Calculated properties

1T-PdSe2, under uniaxial strain of -1.2% in the [0001] direction / DFT (r2SCAN) / electronic DOS in a window of about ±0.2 eV centered on the Fermi energy: 0.374 states/eV per atom / average vF: 5.109 10⁵ m/s / energy relative to the unstrained structure: 0.310 meV/atom / uniaxial normal stress (compression negative): -0.391 GPa
Mg2Al in C2/c / DFT (LDA) (remark: doubtful: it includes the strain energy of another functional's geometry) / E_f: 0.02 eV per atom
C5H5FIN in P21/m / r2SCAN+D3(BJ) / average volume per atom: 13.6 Å^3/atom
Zn5S3Se2 in R3m, No. 160, under uniaxial strain of -1.5% in the [0001] direction / mBJ / directional harmonic mean hole mass ⟨1/mh*⟩⁻¹: 0.571 m0
Co6Mn5Ge in Immm, No. 71, +2% strain along [001], no Poisson relaxation / DFT (r2SCAN) / magnetic moment: 1.75 μB/atom
Al4Ga3InN2Sb6 in Cm, No. 8 / optB88-vdW (remark: doubtful: it includes the strain energy of another functional's geometry) / E_f: -0.06 eV per atom
CoTi2Sb in P21/m, No. 11 / hybrid DFT (HSE06) / E_f: -0.32 eV per atom
CoPd4 in I4/m, spins ferromagnetic / DFT (PBEsol) / average volume per atom: 13.9 Å^3/atom